First-principles data

crystal	symmetry	method	formation energy [eV/atom]
SrAc2Bi9	P4/mmm	r2SCAN+rVV10	-0.6
CsNdHgTe3	Cmcm	r2SCAN+rVV10	-1.2